| Formula | Space group | Method | Calculated VBM–CBM gap [eV] |
|---|---|---|---|
| aluminum metaphosphate (AlP3O9) | P-3c1 | DD-r²SCANH | 10.55 |
| cesium hexafluorohafnate (Cs2HfF6) | Fm-3m | an optimally tuned hybrid with spin-orbit coupling | 12.43 |
| In4As2Se3 | Imm2 | HSE06 | 0.93 |
| matlockite-type lead fluoroiodide | - | an optimally tuned hybrid with spin-orbit coupling | 2.84 |
| cesium tetrathioantimonate (Cs3SbS4) | Pnma | r²SCAN+rVV10 | 2.69 |
| BeVO2(AsO4) | Fdd2 | r2SCAN | 3.54 |
| Li3I2Cl | I-4m2 | r²SCAN+rVV10 | 4.98 |
| Cr5O12 | R32 | r²SCAN+U | 1.69 |